Holes in Ag₂CuPTe₄ (I4̄) was studied in r2SCAN + SOC (remark: The undoped crystal's own electrons and holes change the coefficient by 10 μV/K or more up to 10¹⁹ per cm³ at 300 K, up to 10²⁰ at 600 K and up to 10²⁰ at 900 K, and the second set's often at heavier doping and lower temperature too. Those values hang on the overlap, and on giving electrons and holes the same relaxation time. r2SCAN can close a real gap. HSE06 gives these bands a gap of 0.37 eV), where its highest power factor over relaxation time (300 K) equals 6.8 ×10¹⁰ W/(m K² s), its highest power factor over relaxation time (600 K) equals 23 ×10¹⁰ W/(m K² s) and its highest power factor over relaxation time (900 K) equals 39 ×10¹⁰ W/(m K² s).
ScAlO₃ perovskite was studied in r2SCAN, where its thermal pressure at 300 K (a) equals 4.8 MPa/K, its thermal pressure at 300 K (b) equals 4.3 MPa/K and its thermal pressure at 300 K (c) equals 5.3 MPa/K.
Within r2SCAN, CaRh₂P₂ (I4/mmm) is found to have a vibrational free energy (50 K) of 39 meV/atom, a vibrational free energy (100 K) of 37 meV/atom, a vibrational free energy (200 K) of 23 meV/atom, a vibrational free energy (298 K) of 0.0 meV/atom, a vibrational free energy (600 K) of -115 meV/atom and a vibrational free energy (1000 K) of -326 meV/atom.
Within r2SCAN+rVV10, CaY2S4 (Fd-3m) (at 600 K) is found to have a frequency below which heat is carried in 100 nm grains (50%) of 51 cm-1 and a frequency below which heat is carried in 100 nm grains (90%) of 161 cm-1.
Mn₂Pd₃O₈ (C2/m) (at a temperature of 600 K) was studied in r2SCAN+U, where its cubic forces at classical thermal displacements percent of harmonic equals 21, its four phonon percent of heat carrying phonons scattering equals 8 and its tunnelling percent of conductivity equals 6.
Within r2SCAN+rVV10, Rb₂CuBr₂Cl₂ (Cmce) is found to have a net moment of 0.00 μB/atom.
Within HSE06 + SOC, antiperovskite Sc₃InC (Pm3̄m) is found to have a undoped conductivity over relaxation time (300 K) of 14 ×10¹⁸ per Ω m s, a undoped conductivity over relaxation time (600 K) of 16 ×10¹⁸ per Ω m s and a undoped conductivity over relaxation time (900 K) of 19 ×10¹⁸ per Ω m s.
Holes in YbCdGe (P6̄2m) was studied in r2SCAN + SOC (remark: The undoped crystal's own electrons and holes change the coefficient by 10 μV/K or more up to 10²¹ per cm³ at 300 K, up to 10²¹ at 600 K and up to 10²¹ at 900 K, and the second set's often at heavier doping and lower temperature too. Those values, of which some even have their sign reversed, hang on the overlap, and on giving electrons and holes the same relaxation time. r2SCAN can close a real gap), where its Seebeck coefficient at 600 K (doping 1e+18 per cm³) equals -128 μV/K, its Seebeck coefficient at 600 K (doping 1e+19 per cm³) equals -129 μV/K, its Seebeck coefficient at 600 K (doping 1e+20 per cm³) equals -130 μV/K and its Seebeck coefficient at 600 K (doping 1e+21 per cm³) equals -143 μV/K.
Nb₂RuPtSn₂ (I4̄2d) (at a temperature of 600 K) was studied in r2SCAN, where its frequency below which heat is carried in 100 nm grains (50%) equals 66 cm-1 and its frequency below which heat is carried in 100 nm grains (90%) equals 169 cm-1.
Within HSE06 + SOC, electrons in LiScSiO4 (Pnma) is found to have a highest power factor over relaxation time (with a coefficient of at least 100 microvolt per K, 300 K) of 8.0 ×10¹⁰ W/(m K² s).
Electron transport in half-Heusler TaFeSb was studied in HSE06 + SOC, where its highest power factor over relaxation time (with a coefficient of at least 100 microvolt per K, 600 K) equals 18 ×10¹⁰ W/(m K² s).
Sr₃Al₂Sn₂ (Immm) was studied in r2SCAN + SOC (remark: The undoped crystal's own electrons and holes change the coefficient by 10 μV/K or more up to 10²¹ per cm³ at 300 K, up to 10²¹ at 600 K and up to 10²¹ at 900 K, and the second set's often at heavier doping and lower temperature too. Those values, of which some even have their sign reversed, hang on the overlap, and on giving electrons and holes the same relaxation time. r2SCAN can close a real gap. HSE06 gives these bands no gap), where its undoped Seebeck coefficient (a, 300 K) equals -11 μV/K, its undoped Seebeck coefficient (a, 600 K) equals -20 μV/K, its undoped Seebeck coefficient (a, 900 K) equals -28 μV/K, its undoped Seebeck coefficient (b, 300 K) equals 9 μV/K, its undoped Seebeck coefficient (b, 600 K) equals 13 μV/K and its undoped Seebeck coefficient (b, 900 K) equals 14 μV/K.